DFT results

orthorhombic Mg₃SiTe (Pmmm); MACE-MPA-0 (machine-learned potential); V/N: 27.0 Å³/atom
orthorhombic GeTi₂O₆ (C222); MACE-MPA-0+D3(BJ) (machine-learned potential); V/N: 18.9 Å³/atom